Simulation summary

Calculations on Y3Se2 [R-3m] with DFT (r2SCAN) yield a lattice constant a of 3.944 Å and a lattice constant c of 29.68 Å. With rev-vdW-DF2, we obtain for the (001) surface plane of orthorhombic BaPtAl2 [Cmcm, #63] (film thickness 14.6 Å) a density of states within about 0.2 eV of the Fermi level of 0.648 states/eV per atom. Calculations on monoclinic MgZn5STe5 [Pm, #6] with hybrid DFT (HSE06) yield a theoretical band gap of 1.91 eV. Calculations on Mo_Sn in rhombohedral SnSb2Te4 [R-3m, #166] (1 in every 4 substituted) with DFT (LDA) (remark: doubtful: it includes the strain energy of another functional's geometry) yield a substitution energy of 2.45 eV. With optB88-vdW, we obtain for the (10-10) surface plane of trigonal Zr2NbCN2 [P-3m1, #164] (film thickness 11.1 Å) a work function of 3.70 eV. With DFT-PBEsol, we obtain for monoclinic ordered Zr0.25Ti0.75CoGe [Pm, #6] a volume of 13.8 Å³/atom. With hybrid DFT (HSE06), we obtain for trigonal Rb2LiTiCl6 [P-3m1, #164] a volume of 27.0 Å³/atom. With MS2, we obtain for NiSi2 [Fm-3m] a density of states within about 0.4 eV of the Fermi level of 0.293 states/eV per atom. Calculations on NbWMo2Te8 [Pm] with r2SCAN+D3(BJ)-ATM yield a density of states within about 0.4 eV of the Fermi level of 0.327 states/eV per atom. Calculations on orthorhombic Rh3Ni [Pmmm, #47] with PET-OMat-S (machine-learned potential) yield an energy of formation of 0.03 eV/atom. Calculations on S_As (site 2 of 5) in monoclinic InAl5As5Sb [Pm, #6] (1 in every 20 substituted) with DFT (r2SCAN) yield a substitution energy of 0.38 eV. Calculations on monoclinic FeCo3Pt [P2_1/m, #11] with PET-OMat-S (machine-learned potential) yield an energy of formation of -0.05 eV/atom. Calculations on the (110) surface plane of tetragonal Ti2TaGe [P4/mmm, #123] (film thickness 4.7 Å) with HSE12+SOC (remark: doubtful: it includes the strain energy of another functional's geometry) yield a surface energy of 2.06 J/m2. Calculations on Va_Pd (q = 0) (14-fold site) in rhombohedral ordered Mg0.5Zn0.5TiPd2 [R-3m, #166] (32 atoms per supercell) with r2SCAN+SOC yield a density of states within about 0.4 eV of the Fermi level of 0.759 states/eV per atom. With DFT-PBEsol, we obtain for hexagonal Ti6CoGa2 [P-62m, #189] a density of states within about 0.4 eV of the Fermi level of 1.182 states/eV per atom. With r2SCAN+D3(BJ)-ATM, we obtain for the (100) surface plane of tetragonal KAg2VO4 [I-42m, #121] (film thickness 14.5 Å) an ionization energy of 5.39 eV.